Simulation summary

[PET-OMat-S (machine-learned potential)] Ag-Cu-Au-Sn compound AgCuAu3Sn3 (P3m1), biaxial ε_∥ = -1.5%, (10-10) plane: strain energy E_s = 2.043 meV/atom, mean in-plane normal stress in the tension-positive convention = -1.049 GPa